formula & space group & theory & density of states within about 0.4 eV of the Fermi level [states/eV per atom] \\
\hline
AsSb5 & Cm & rev-vdW-DF2 & 0.225 \\